Computed values

Task: estimate the r2SCAN result for the (21-30) facet of MgN3Ta2 (P6_3/mcm, hexagonal).
Answer: surface energy per unit area 2.5 J m-2

Q: What does r²SCAN+rVV10 give for the (100) facet of As8CdIn4Sn2Zn (P-4, tetragonal)?
A: The surface energy per unit area is 0.9 J m-2.

Task: estimate the LDA result for the (10-11) surface of LaSn3 (R-3m).
Answer: surface energy per unit area 0.8 J m-2

Q: What does r2SCAN give for the (102) surface of Ga5Al3As8 (P-4)?
A: The surface energy per unit area is 0.8 J m-2.

Task: estimate the r²SCAN+rVV10 result for the (100) facet of Se3SiZn (I-42d, tetragonal).
Answer: surface energy per unit area 0.7 J m-2

Task: estimate the r2SCAN result for the (211) facet of B3CNiSm (I-42m, tetragonal) (NM calculation).
Answer: surface energy per unit area 1.9 J m-2

Task: estimate the r2SCAN result for the (111) facet of As4K6Mg3S12 (P-43m, cubic).
Answer: surface energy per unit area 0.2 J m-2

Task: estimate the r2SCAN result for the (101) facet of Ba4LaO4 (I4/m, tetragonal).
Answer: surface energy per unit area 0.3 J m-2

Task: estimate the r2SCAN result for the (100) surface of KSr3Ta4O12 (Im-3).
Answer: surface energy per unit area 1.3 J m-2

Q: What does r²SCAN+rVV10 give for the (001) surface of Hg2PoSe (I-42d)?
A: The surface energy per unit area is 0.2 J m-2.

Q: What does r2SCAN give for the (100) facet of Be31O32Zn (P-4m2, tetragonal)?
A: The surface energy per unit area is 1.6 J m-2.

Q: What does r2SCAN give for the (0001) facet of NO7Sc8 (R-3m, rhombohedral)?
A: The surface energy per unit area is 1.1 J m-2.

Task: estimate the PBEsol result for the (01-11) facet of Be3Ni2Si (P-3m1, trigonal) (NM calculation).
Answer: surface energy per unit area 2.0 J m-2

Task: estimate the r2SCAN result for the (116) facet of La2MoO6 (I-42m, tetragonal) (remark: perhaps lowered by a distortion).
Answer: surface energy per unit area 0.7 J m-2

Q: What does r²SCAN+U give for the (101) facet of β-MnO5Te2?
A: The surface energy per unit area is 0.4 J m-2.

Task: estimate the r2SCAN result for the (211) surface of IrTaO4 (P-421m) (remark: may be polar).
Answer: surface energy per unit area 1.7 J m-2

Task: estimate the r2SCAN result for the (100) facet of AlLiSiTe4 (I-4, tetragonal).
Answer: surface energy per unit area 0.4 J m-2

Q: What does r²SCAN+rVV10 give for the (001) surface of Sn2Se3 (Pnma)?
A: The surface energy per unit area is 0.2 J m-2.

Task: estimate the r2SCAN result for the (310) facet of BeIr8Pt8Si7 (F-43m, cubic).
Answer: surface energy per unit area 2.4 J m-2

Task: estimate the r2SCAN result for the (001) facet of O4Ra2Ti (P2_1/c, monoclinic).
Answer: surface energy per unit area 0.6 J m-2

Q: What does r2SCAN give for the (131) facet of BaCu4Se4Tl (Cmmm, orthorhombic)?
A: The surface energy per unit area is 0.3 J m-2.

Task: estimate the r2SCAN result for the (111) facet of D022 Pd3Ta.
Answer: surface energy per unit area 2.2 J m-2

Q: What does r2SCAN give for the (010) facet of O13Sc6Ti2 (Amm2, orthorhombic)?
A: The surface energy per unit area is 1.0 J m-2.

Task: estimate the r2SCAN result for the (010) surface of Ge3AsP3 (Pnma).
Answer: surface energy per unit area 0.6 J m-2